Calculations on Ge₄SSe₄Sn (space group R3m) (uniaxial [1-100] strain of +2.25%) with PET-MAD-S 1.6 (machine-learned potential) yield a lowest optical phonon at the zone centre (negative if imaginary) of 37.01 cm⁻¹.
Calculations on Cl₂Se₂Th (space group C2/m) with r²SCAN+D3(BJ) yield a volume of 29.6 Å³/atom.
Calculations on Cu2CdSiS2Te2 (space group C2) with DFT (PBEsol) yield a mean electron mass of 0.11 m_e.
With PBEsol+SOC, we obtain for YAu2Si2 (space group I4/mmm) a density of states within about 0.2 eV of the Fermi level of 0.245 states/eV per atom.
Calculations on In2Al2GaSb4As (space group Imm2) with SevenNet-l3i5 (machine-learned potential) yield a lowest optical phonon at the zone centre (negative if imaginary) of 36.07 cm⁻¹.
Calculations on O₁₂Sc₅WY (space group P1) (biaxially strained by +2% in the (001) plane, cell otherwise fixed) with r2SCAN meta-GGA yield an energy relative to the unstrained cell of 11.44 meV/atom and a mean in-plane stress, positive in tension of 7.452 GPa.
With MACE-MPA-0 (machine-learned potential), we obtain for Ag₂CdPt (space group P4mm) a bulk modulus of 97 GPa.
Calculations on N₅Ti₄ (space group I4/m) with PET-OMat-S (machine-learned potential) yield a lowest optical phonon at the zone centre (negative if imaginary) of 101.1 cm⁻¹.
Calculations on AgAuBa₂O₄ (space group C2/m) (strained +1.12% in shear between [100] and [001]) with r2SCAN meta-GGA yield a calculated band gap of 0.94 eV.
Calculations on Al₂BGaP₄ (space group Amm2) with GFN1-xTB (tight binding) yield a volume of 19.3 Å³/atom.
Calculations on GeK₂S₃SeTh (space group Pm) (at the lattice parameters of K₂ThSnSeS₃) with r2SCAN meta-GGA yield a lowest optical phonon at the zone centre (negative if imaginary) of -109.3 cm⁻¹, a mean electronic relative permittivity of 5.423 and a long-wavelength refractive index (mean over directions) of 2.329.
With HSE06 hybrid DFT, we obtain for BiInLi₂Te₄ (space group P2/m) (remark: doubtful: the gap is so narrow that the bands may be inverted) a hole mass (harmonic mean over directions) of 0.311 m_e.
Calculations on CoNi2CuAl4 (space group Pmmm) with vdW-DF-C09 yield a volume of 12.1 Å³/atom.
With r2SCAN meta-GGA, we obtain for Au₄InPbTi₆ (space group I4/mmm) (remark: doubtful: the cells may be in different spin or electronic states, so their differences needn't come from the stated change) a density of 10.93 g/cm³, a mean distance to the nearest neighbour of 2.855 Å, a lattice constant a of 4.189 Å, a lattice constant c of 24.19 Å, a mean distance from In to its 12 nearest neighbours of 3.013 Å and a mean distance from Pb to its 12 nearest neighbours of 3.013 Å.
With HSE06 hybrid DFT, we obtain for ReAg8 (space group I4/mmm) a calculated band gap of 0.00 eV.
Calculations on At₃CsRb₂ (space group P-3m1) with r2SCAN meta-GGA yield a mean electron mass of 0.30 m_e.